First-principles data

Within RPBE//r2SCAN+rVV10, the etch step (*O)3Si(OH) + HCOOH(g) → (*O)2Si(OCHO)(OH) + *OH (HCOOH breaking the Si-O back bond) on OH-terminated SiO2(101) (α-cristobalite, single silanols, 4.9 OH nm⁻²) (1.63 nm² cell) (remark: r2SCAN+rVV10 missed its lab check on barriers) is found to have an intrinsic activation barrier (referenced to the adsorbed reactants) of 1.90 eV, a TS energy relative to isolated reactants of 1.53 eV, an activation energy of the reverse reaction of -0.05 eV and an effective barrier (largest energy rise from an earlier to a later state along the pathway) of 1.95 eV.

The etch step (*Si)SiCl3 → *SiCl + SiCl2(g) (SiCl2 leaving; once the site has reacted with 2 HCl) on Si(111), with one Cl on each top Si atom (1.15 nm² cell) was studied in RPBE//r2SCAN+rVV10 (remark: r2SCAN+rVV10 missed its lab check on barriers; includes the strain of a crowded layer), where its activation barrier equals -0.21 eV, its reverse activation barrier relative to an intermediate equals 0.99 eV and its Ea,overall (largest rise from any state to a later one, incl. desorption) equals 0.41 eV.